r2SCAN+U gives the (100) surface of CoB4O7 (#63) (terminated by O over B) a local moment on the cobalt atoms nearest the surface of 2.59 Bohr magnetons.

r²SCAN gives the (001) surface of FeCaOSe (#62) (terminated by Ca over Se) a local moment on the iron atoms nearest the surface of 3.05 Bohr magnetons.

r²SCAN gives the (101) surface of cerium rhodium germanide (CeRh2Ge2) (#139) (terminated by Ge over Rh) a local moment on the cerium atoms nearest the surface of 1.05 Bohr magnetons.

r2SCAN+U+rVV10 gives the (101) surface of C6H12N2NiO6 (P21) (ending in H (out of CH) over OH3 (out of CONH3), H, half a plane of H, H, CN (out of CONH3), CN, CH, 2 H, C (out of CH) and Ni) a local moment on the nickel atoms nearest the surface of 1.65 Bohr magnetons.

r2SCAN+U predicts that the (010) surface of yttrium cobalt chromium oxide (Y2CoCrO6) (#14) (terminated by 2 O over Y) has a local moment on the chromium atoms nearest the surface of 2.28 Bohr magnetons.

r²SCAN predicts that the (001) surface of orthorhombic SnTi3 (terminated by SnTi3 over SnTi3) has a local moment on the titanium atoms nearest the surface of 1.04 Bohr magnetons.

r²SCAN gives the (010) surface of litidionite (CuNaKSi4O10) (terminated by O over O) a local moment on the copper atoms nearest the surface of 0.62 Bohr magnetons.

r²SCAN gives the (0001) surface of barium gadolinium oxide (BaGdO2) (#166) (terminated by half a plane of Ba over O) a local moment on the gadolinium atoms nearest the surface of 6.88 Bohr magnetons.

r2SCAN+U gives the (10-2) surface of Fe2B2O5 (#2) (terminated by O over O and Fe2B2O) a local moment on the iron atoms nearest the surface of 3.34 Bohr magnetons.

r²SCAN gives the (001) surface of stannite-type SnMnCu2S4 (terminated by half a plane of Cu over 2 S) a local moment on the manganese atoms nearest the surface of 4.17 Bohr magnetons.

r²SCAN gives the (103) surface of SrFe2P2 (I4/mmm) (ending in Fe over P) a local moment on the iron atoms nearest the surface of 2.75 Bohr magnetons.

r2SCAN+U gives the (021) surface of beta-RbMnCl3·2H2O (terminated by Cl0.5H (out of ClH) over half a plane of RbMnClH2O2, 0.5 Cl (out of ClH) and ClH) a local moment on the manganese atoms nearest the surface of 4.21 Bohr magnetons.

r²SCAN gives the (111) surface of Heusler AlTiZr2 (terminated by half a plane of Ti over Zr) a local moment on the titanium atoms nearest the surface of 1.59 Bohr magnetons.

r²SCAN predicts that the (112) surface of Fe-Co-Ni compound Fe2Co3Ni2 (#12) (terminated by Fe2Co3Ni2 over Fe2Co3Ni2) has a local moment on the cobalt atoms nearest the surface of 1.95 Bohr magnetons, a local moment on the iron atoms nearest the surface of 3.13 Bohr magnetons and a local moment on the nickel atoms nearest the surface of 0.81 Bohr magnetons.

r²SCAN gives the (10-10) surface of NpGa2 (P6/mmm) (ending in Ga over Np) a local moment on the neptunium atoms nearest the surface of 3.97 Bohr magnetons.

r²SCAN predicts that the (10-10) surface of chromium phosphide (Cr2P) (#189) (terminated by Cr over P) has a local moment on the chromium atoms nearest the surface of 3.15 Bohr magnetons.